Computed values

At the HSE06, as a correction to r2SCAN+rVV10 level, the (010) surface of Tb2TeS2 (Immm) (atoms: as cut) (remark: 4f levels left out) shows an IP (HSE06) of 5.09 eV and an electron affinity χ calculated with HSE06 of 2.60 eV. At the r²SCAN level, the (10-11) surface of Ir2Si3 (P63/mmc) shows a surface energy per unit area of 1.60 J m⁻².